Pt<sub>4</sub>NiCu<sub>11</sub> [Fmmm]; HSE; density of states N(E) averaged over approximately E<sub>F</sub> ± 0.4 eV 0.351 states/eV per atom